Calculated properties

crystal; system; functional; remark; stable charge across the gap of Si0.75Ge0.25 [e]
V_O near the SiO2/Si0.75Ge0.25(001) interface, Si0.75Ge0.25 strained to Si; at a depth of 2.1 Å in amorphous SiO2 from interface 2, 2-fold coordinated by Si; TASK; "one site in one model; shallow levels aren't counted"; 0.00